{"formula": "RuTaO4", "sg": "P21/c", "xc": "LAK", "magnetic moment [μB per atom]": 0.17}
{"formula": "Cs₄Rb₂Mn₂O₇", "sg": "P2₁/c, No. 14", "xc": "PBE+U", "magnetic moment [μB per atom]": 0.40}
{"formula": "Sr2FeTeO6", "sg": "I4/m", "xc": "HSE06", "magnetic moment [μB per atom]": 0.41}
{"formula": "Mo₂V₂S₇Se", "sg": "Pm, No. 6", "xc": "LDA", "magnetic moment [μB per atom]": 0.00}
{"formula": "Cu₂MnSnTe₄", "sg": "I-42m, No. 121", "xc": "r²SCAN", "magnetic moment [μB per atom]": 0.61}
{"formula": "Sr2YV3O9", "sg": "P1", "xc": "PBE+U", "magnetic moment [μB per atom]": 0.13}
{"formula": "NiPt₃Pd₂Au₂", "sg": "Fmm2, No. 42", "xc": "AM05", "magnetic moment [μB per atom]": 0.17}
{"formula": "Ba₄Fe₂CuBi₈", "sg": "I-42m, No. 121", "xc": "PBE", "magnetic moment [μB per atom]": 0.00}